Calculated properties

Within HSE, a Ga vacancy with added 3 H near the interface of Al2SiO5 on GaN(0001) (3.5 Å into the GaN from interface 1, the Ga face, (0001), of GaN against Al2SiO5) (remark: one site in one model; not checked against measurements) is found to have a binding energy (positive if bound) relative to 3 separate atoms of interstitial H 5.1 Å into the GaN (Fermi level at the CBM of GaN) of 8.78 eV.